First-principles data

adsorbate-free Al(111), surface Al atom (bonded to 9 Al, and to Co of the adsorbate; 0.1 Å above the adsorbate-free surface's top heavy atom) beside the adsorbed product of the step Co(C5H5)(CO)* → Co(C5H5)* + CO* (earlier: CoCp(CO)2 dissociates at its bond to CO), surface concentration Γ = 0.91 nm⁻² by r²SCAN ΔSCF on r²SCAN+rVV10 geometries (remark: its lab check passed, but had no case like this; the product may have lower forms) -> core-level Al 2p3/2 binding energy (from the Fermi level, calibrated to one measured line) 72.75 eV, core-level Al 2p3/2 binding-energy shift (relative to the substrate's own line) 0.10 eV, initial-state part of the Al 2p3/2 shift (relative to the substrate's own line) 0.12 eV, final-state (screening) part of the Al 2p3/2 shift (relative to the substrate's own line) -0.02 eV